Computed values

Task: estimate the r²SCAN result for an O atom (bonded to 3 Ga; 2.49 Å from the defect) at interstitial H (charge -1; as a hydroxyl; nearest metals Ga at 2.6 Å, Ga at 2.6 Å, Ga at 2.7 Å, Ga at 2.8 Å and Ga at 3.0 Å) in a-InGaO (In:Ga = 1:5) (remark: such values missed their lab check; a learned potential made the glass; metals trap two of the electrons, and in HSE06 such forms are almost never as stable as charge +1; includes a lasting rearrangement of the glass).
Answer: ¹⁷O quadrupolar coupling constant C_Q 4.26 MHz and η_Q 0.20